DFT results

Formula  Case  Method  Remark  Oxygen-17 quadrupolar coupling C_Q [MHz]  Asymmetry parameter η of the electric field gradient tensor
a-InGaZnO₄ obtained at a quenching rate of 3 K ps⁻¹  O atom (bonded to 2 In, 1 Ga and 1 Zn; 3.00 Å from the defect) at interstitial H (charge -1; as a hydroxyl; nearest metals Ga at 2.4 Å, Ga at 2.4 Å, In at 2.6 Å, In at 2.7 Å and In at 2.9 Å)  r2SCAN  such values missed their lab check; a learned potential made the glass; metals trap two of the electrons, and in HSE06 such forms are almost never as stable as charge +1  3.19  0.66